Calculated properties

[r²SCAN] Al4B6O15 (#146): r2SCAN full-QHA average linear CTE at 300 K = 4.1 ppm/°C, proportion of the positive part of the thermal expansion coefficient α at 300 K cancelled by phonons with Grüneisen parameter γ < 0, from the r2SCAN functional = 1 %
[Boltzmann equation in r2SCAN+U] KFePtO4 (#10), temperature: 300 (remark: without scattering by spins): average lattice thermal conductivity at 300 K from the Boltzmann transport equation with r2SCAN+U = 9.84 W/m-K, r2SCAN+U phonon thermal conductivity at 300 K in the direction of poorest heat conduction = 2.57 W/m-K, κ_lat anisotropy (most conductive over least conductive direction) at T = 300 K calculated with r2SCAN+U = 6.8
[anisotropic Eliashberg theory in r2SCAN] Ti2CO (R-3m), spin-orbit: if heavy: r2SCAN superconducting critical temperature from the anisotropic Eliashberg equations with any spin–orbit coupling (SOC) correction applied = 1.5 K
[r²SCAN] Ni2Pt (#71): crystal density = 14.04 g/cm³, formation energy with respect to competing phases = 15 meV per atom, crystal binding energy relative to isolated atoms = 5.06 eV/atom, DOS at the Fermi level = 1.11 per eV per atom